First-principles data

According to r²SCAN, Te on the O site in m-zirconium(IV) oxide (O site type: 3 × Zr at mean 2.09 Å, spin polarization 1 μB at q = +1 and 0 μB at q = 0) (remark: it has rearranged away from the named sites; one charge is never the lowest (negative U)) has a ΔQ (+1/0) of 3.22 amu^½ Å and a maximum ionic displacement between the +1 and 0 charge states of 0.19 Å. According to DD-r2SCAN, the Se-Se pair (Se_Si–Se_Si) in diamond cubic elemental silicon (total magnetization (μB): 1 for q = +1, 0 for q = 0) has a ΔQ (+1/0) of 0.49 amu^½ Å and a maximum ionic displacement between the +1 and 0 charge states of 0.02 Å. At the HISS level, P on the O site in m-hafnium(IV) oxide (O site type: 3 × Hf at mean 2.08 Å, spin polarization 0 μB at q = +1 and 1 μB at q = 0) (remark: it has rearranged away from the named sites; one charge is never the lowest (negative U)) shows a ΔQ (+1/0) of 5.29 amu^½ Å and a maximum ionic displacement between the +1 and 0 charge states of 0.57 Å. According to HSE, K on Ga's site in wurtzite GaN (P63mc) (net spin 2 μB at charge 0 and 1 μB at charge -1) (remark: the spin is unsure) has a ΔQ (0/-1) of 2.12 amu^½ Å and a maximum ionic displacement between the 0 and -1 charge states of 0.17 Å. At the r²SCAN level, S on the O site in indium gallium zinc oxide (InGaZnO4) (No. 10) (cations ordered, O site, first shell of 2 Ga + 2 Zn with mean distance 1.99 Å, m_tot = 1 μB at q = +3 and 0 μB at q = +2, metastable (not lowest-energy) state at q = +3) (remark: one charge is never the lowest (negative U); an unsure charge correction; one charge would lose its carrier to a band) shows a ΔQ (+3/+2) of 4.16 amu^½ Å and a maximum ionic displacement between the +3 and +2 charge states of 0.36 Å. At the HSE level, the Fe interstitial in β-trisilicon tetranitride (total magnetic moment 3 μB for q = -1 and 2 μB for q = -2, metastable configuration at q = -1) shows a ΔQ (-1/-2) of 3.02 amu^½ Å and a maximum ionic displacement between the -1 and -2 charge states of 0.33 Å. At the DD-r2SCAN level, Pb on the Si site in quartz (silicon(IV) oxide) (No. 154) (total magnetization (μB): 0 for q = 0, 1 for q = -1) shows a ΔQ (0/-1) of 6.27 amu^½ Å and a maximum ionic displacement between the 0 and -1 charge states of 0.65 Å. At the HSE level, a Ge dangling bond with three Ge back-bonds in the near-interface region of Ge(001) covered by Al2O3 (depth 0.3 Å in the Ge, upper (001) face against Al2O3, interface 1) (remark: one site in one model; one charge is only metastable; includes a wider rearrangement of the stack; this method failed its lab check on Si and SiC; includes rebonding) shows a ΔQ (+1/-1) of 13.8 amu^½ Å. According to r²SCAN, As on O's site in beta-Ga2O3 (C2/m) (on the O site with 4 Ga neighbours at a mean 2.01 Å, net spin 0 μB at charge +3 and 1 μB at charge +2, in a metastable form at charge +2) (remark: it has rearranged away from the named sites; one charge is never the lowest (negative U)) has a ΔQ (+3/+2) of 3.66 amu^½ Å and a maximum ionic displacement between the +3 and +2 charge states of 0.32 Å. At the HSE level, interstitial H near the interface of amorphous SiO2 on amorphous InGaZnO4 (3.5 Å into the amorphous InGaZnO4 from interface 1, bonded to 1 O at charge +1, bonded to 1 Ga at charge -1) (remark: one site in one model; one charge is only metastable; its depth differs with its charge; this method missed its lab check; includes rebonding) shows a ΔQ (+1/-1) of 9.2 amu^½ Å. At the HSE level, V_Si near the SiO2/Si(001) interface, model 3 (d = 2.0 Å into Si from interface 2, 4 bonded Si neighbours) (remark: one site in one model; one charge is only metastable; a nearby site is lower; a lower state of another sort isn't counted; the defect moves or rebonds away from this site; includes a wider rearrangement of the stack; not converged with the cell's size; this method missed its lab check; includes rebonding) shows a ΔQ (+2/0) of 22.5 amu^½ Å. According to DD-r2SCAN, the Ga-vacancy pair (Ga_Si–V_Si) in zinc-blende Si0.5Ge0.5 (ordered-alloy cell, N↑ − N↓ equivalent to 1 μB with defect charge 0 and 0 μB with defect charge -1) (remark: the same atoms are lower as another defect; the spin is unsure; may be a broken-symmetry spin state) has a ΔQ (0/-1) of 2.28 amu^½ Å and a maximum ionic displacement between the 0 and -1 charge states of 0.20 Å.